Crystal, Method, Result
Te–Al pair in 7 µm thick Si doped to 3 × 10¹⁵ cm⁻³, "VASP (PBE, one k-point)", first level above the VBM 0.834 eV; energy of the last level below the conduction-band edge 0.321 eV; decimal logarithm of the dark-current density J_d -19.6 A/cm²
Te in 2 µm thick Si doped to 1 × 10¹⁵ cm⁻³, "VASP (PBE, one k-point)", first level above the VBM 0.506 eV; energy of the last level below the conduction-band edge 0.382 eV; decimal logarithm of the dark-current density J_d -16.6 A/cm²
"Te–In in 7 µm of silicon, doped to 3e15 cm⁻³", "VASP (PBE, one k-point)", first level above the VBM 0.802 eV; energy of the last level below the conduction-band edge 0.352 eV; decimal logarithm of the dark-current density J_d -19.4 A/cm²
oxygen–germanium complex in a silicon layer of thickness 8 µm and dopant density 3×10¹⁴ cm⁻³, "VASP (PBE, one k-point)", first level above the VBM 0.694 eV; energy of the last level below the conduction-band edge 0.461 eV; decimal logarithm of the dark-current density J_d -15.7 A/cm²
"Te–Ga in 1.9 µm of silicon, doped to 2e14 cm⁻³", "PBE plus HSE06's difference at one k-point, with HSE06 band edges", first level above the VBM 1.00 eV; energy of the last level below the conduction-band edge 0.154 eV
S–Ga pair in 2 µm thick Si doped to 1.2 × 10¹⁵ cm⁻³, "VASP (PBE, full mesh)", first level above the VBM 0.791 eV; energy of the last level below the conduction-band edge 0.363 eV; decimal logarithm of the dark-current density J_d -18.3 A/cm²
tellurium–tin complex in a silicon layer of thickness 4 µm and dopant density 6×10¹⁴ cm⁻³, "VASP (PBE, full mesh)", first level above the VBM 0.551 eV; energy of the last level below the conduction-band edge 0.334 eV; decimal logarithm of the dark-current density J_d -17.3 A/cm²
selenium–gallium complex in a silicon layer of thickness 8 µm and dopant density 2×10¹⁴ cm⁻³, "PBE plus HSE06's difference at one k-point, with HSE06 band edges", first level above the VBM 0.905 eV; energy of the last level below the conduction-band edge 0.249 eV